DFT results

| crystal | symmetry | case | method | remark | result |
|---|---|---|---|---|---|
| SiTe2 | P21/c, #14 | nanosheet, 2 ML | PBEsol | - | ionization potential 5.16 eV |
| La5GaSe4 | I4/m, #87 | N at the Se position, 1/12 substitution | r2SCAN | - | DOS within ~0.4 eV of E_F 0.414 states/eV per atom |
| Y2Zn6Ge3 | P31m | - | EV93 | - | DOS within ~0.4 eV of E_F 0.179 states/eV per atom |
| Nb8Mo | I4/mmm, #139 | - | PBEsol | - | lowest zone-centre optic mode frequency (negative when imaginary) 118.4 cm^-1 |
| Ta4Ga2C | Pbam, #55 | (100)-oriented surface, film thickness 10.8 Å | HSE06 | - | calculated band gap E_g 0.00 eV |
| BaHSeI | Cmc21, #36 | - | PBEsol+D3(BJ) | - | electron band mass 0.38 m_0 |
| La8Ge5Sn | I-4 | neutral La vacancy (3-fold site), 28-atom cell | PBEsol | - | DOS within ~0.4 eV of E_F 0.732 states/eV per atom |
| Mg3CdZn4S8 | Cm | - | r2SCAN | - | a 26.52 angstrom; lattice constant b 3.919 angstrom; cell parameter along the c axis 6.821 angstrom |
| ScNi2P2 | I4/mmm, #139 | (100)-oriented surface, film thickness 7.4 Å | HSE03 | - | DOS within ~0.2 eV of E_F 0.335 states/eV per atom |
| SrPb2Ti3O9 | Pm | neutral Pb vacancy (site 1 of 2), 30-atom cell, from the pure elements | MS-B86bl | doubtful: it includes the strain energy of another functional's geometry | E_f 3.57 eV |
| Ga3Al5N7P | P3m1, #156 | Si at the Al position (site 2 of 5), 1/15 substitution | PBEsol+D3(BJ) | - | calculated energy of the lowest unoccupied state relative to the highest occupied state 0.000 eV |
| Hf4Zr3Ti | Pmn21, #31 | (110)-oriented surface, film thickness 10.6 Å | HSE06 | - | calculated band gap E_g 0.00 eV |